Simulation summary

| Compound | System | Functional | Remark | Result |
|---|---|---|---|---|
| clean Mo(110) surface | surface Mo atom (bonded to 10 Mo, and to 2 Cl of the adsorbate; 0.1 Å above the adsorbate-free surface's top heavy atom) beside the adsorbed product of the step MoCl5 → MoCl4* + Cl*, surface coverage 0.89 nm⁻² | r²SCAN ΔSCF on r²SCAN+rVV10 geometries | its lab check passed, but had no case like this; the product may have lower forms | binding energy of the Mo 3d5/2 photoemission line (zero at the Fermi level, calibrated using one measured line) 227.74 eV; ΔBE(Mo 3d5/2) vs. the substrate peak -0.15 eV; initial-state component of the Mo 3d5/2 binding energy shift with respect to the substrate line 0.07 eV; core-hole screening contribution to the Mo 3d5/2 BE shift relative to the substrate signal -0.22 eV |
| bare Si(100), with buckled dimers (p(2×2)) | Mo atom (in C5MoO5; bonded to 5 C, and to Si of the surface) of reacted Mo(CO)6 (split into C5MoO5 (on Si) and CO (on Si)), coverage 0.85 per nm² | HSE06 ΔSCF on r²SCAN+rVV10 geometries | its lab check passed, but had no case like this; its calibration, in a metal, may not carry over; other products may be lower; less sure for a transition metal in a compound | Mo 3d5/2 binding energy (referenced to the vacuum level of the adsorbate-free surface, calibrated to one measured line) 233.46 eV |
| clean Ru(0001) surface | Mo atom (in Cl2MoO; bonded to O and 2 Cl, and to 2 Ru of the surface) of the adsorbed product of the step MoO2Cl2 → MoOCl2* + O*, surface coverage 0.99 nm⁻² | RPBE ΔSCF on r²SCAN+rVV10 geometries | its lab check passed, but had no case like this; its calibration, in a metal, may not carry over; the product may have lower forms; less sure for a transition metal in a compound | binding energy of the Mo 3d5/2 photoemission line (zero at the Fermi level, calibrated using one measured line) 228.89 eV |
| bare TiN(100) | Mo atom (in F5Mo; bonded to 5 F, and to N of the surface) of the adsorbed product of the step MoF6 → MoF5* + F*, coverage 0.86 per nm² | RPBE ΔSCF on r²SCAN+rVV10 geometries | its lab check passed, but had no case like this; the program warned about the relaxation's electronic state; may be in another magnetic state; its calibration, in a metal, may not carry over; the product may have lower forms; less sure for a transition metal in a compound | binding energy of the Mo 3d5/2 photoemission line (zero at the Fermi level, calibrated using one measured line) 228.81 eV |